Computed values

| formula | space group | theory | orientationally averaged effective hole mass (harmonic average) [m_0] |
|---|---|---|---|
| LiAsP3O10H | C2 | DFT-PBEsol | 1.240 |